DFT results

Calculations on Al3TaTi2 (Pmmm) (+3% biaxial strain in the (100) plane) with PBEsol yield an average DOS within approximately ±0.2 eV of the Fermi level of 0.714 states/eV per atom, a strain energy of 23.59 meV atom⁻¹ and an average in-plane normal stress (+ tensile, − compressive) of 7.693 GPa. Calculations on Cr2CuF7 (C2/c) with PBE+U yield a lattice constant a of 20.18 Å, a unit-cell parameter b of 5.165 Å, a unit cell dimension c of 5.414 Å and a β (conventional cell) of 93.50 degrees. Calculations on NbOCl3 (P42/mnm) with rSCAN yield an effective mass of electrons of 1.08 mₑ. Calculations on Hg4Pb4S7Se (Cm) (on the lattice of Pb4Cd4S7Se) with PBEsol yield an effective mass of electrons of 0.77 mₑ. With PET-OMat-S (machine-learned potential), we obtain for NbTaO5 (Pm) (+2% biaxial strain in the (001) plane) a mean atomic volume of 15 Å³/atom. Calculations on CaMnAsBi (I4/mmm) with LDA yield a largest local magnetic moment (spin contribution) of 3.955 μ_B. With rSCAN, we obtain for AlCr2As (P21) (+1.5% biaxial strain in the (100) plane) an average DOS within approximately ±0.2 eV of the Fermi level of 0.737 states/eV per atom, a spin polarisation in the vicinity of the Fermi level of 4.40 % and a largest local magnetic moment (spin contribution) of 2.032 μ_B. With PBEsol, we obtain for NiNbSi (F-43m) a D_calc of 6.744 g/cm3, an average nearest-neighbor distance ⟨d_NN⟩ of 2.431 Å, a lattice constant a of 5.614 Å and an average Nb-site bond length (4 nearest neighbors) of 2.431 Å. With PBE, we obtain for Nb4AsP3 (C2) (+4.5% shear strain between [001] and [010]) a calculated band gap of 0.0 eV. Calculations on Sn2GeSi5 (R3m) (+2% biaxial strain in the (100) plane, other dimensions held) with PET-OMat-S (machine-learned potential) yield a strain energy of 9.296 meV atom⁻¹ and an average in-plane normal stress (+ tensile, − compressive) of 2.902 GPa. With LDA, we obtain for AlInScN3 (I4mm) a calculated minimum direct band gap of 0.855 eV. Calculations on Ti3W3Ir2 (Pmm2) (+1.2% biaxial strain in the (001) plane) with r2SCAN yield an average DOS within approximately ±0.2 eV of the Fermi level of 0.595 states/eV per atom, a strain energy of 7.087 meV atom⁻¹ and an average in-plane normal stress (+ tensile, − compressive) of 6.280 GPa. Calculations on wurtzite BAs with PBEsol yield an average nearest-neighbor distance ⟨d_NN⟩ of 2.063 Å, a lattice constant a of 3.361 Å, a unit cell dimension c of 5.565 Å and an average B-site bond length (4 nearest neighbors) of 2.068 Å. Calculations on a sheet of Al4TeSe2S (+6% biaxial strain in its plane) with LDA (remark: doubtful) yield an electron affinity χ of 4.5 eV. Calculations on Sn2AuCu3Ag2 (Pm) with PBE yield an average DOS within approximately ±0.2 eV of the Fermi level of 0.264 states/eV per atom. Calculations on Sc5InN6 (P2/m) (+1.6% biaxial strain in the (001) plane) with WC yield a directionally averaged hole effective mass (harmonic mean) of 0.416 mₑ.